First-principles data

- rhombohedral Co9Zr2Hf [R-3m, No. 166], -1% equibiaxial strain in (0001): r²SCAN average volume per atom 12 Å3/atom
- chalcopyrite-type CuPN2: HSE06 average volume per atom 10 Å3/atom